crystal  symmetry  theory  formation energy [eV per atom]  experiment
tetragonal CuMg2Ti  I4/mmm, tetragonal  HSE  0.08  -
wurtzite AsGa  -  PET-OMAD-S (machine-learned potential)  -0.31  AsGa (zincblende, F-43m): formation enthalpy -74.1 kJ/mol (298.15 K)